Task: estimate the LDA result for hexagonal ClI3Mo (P63mc, #186).
Answer: magnetic moment per atom 0.40 Bohr magnetons per atom